Calculations on tetragonal CdB2O4 (space group I4/m) (uniaxial strain ε = -1.2% along [001]) with HSE yield a calculated minimum direct energy gap of 5.202 eV, a directional harmonic mean hole mass ⟨1/mh*⟩⁻¹ of 1.541 m₀, a strain energy of 2.088 meV per atom and a stress along the uniaxial loading direction (positive for tension) of -4.745 GPa.
Calculations on Na2AuGaF6 (space group C2/m) (-0.5% biaxial strain in the (100) plane) with HSE yield a calculated minimum direct energy gap of 4.723 eV, a strain energy of 0.270 meV per atom and an average in-plane stress (tensile positive) of -0.263 GPa.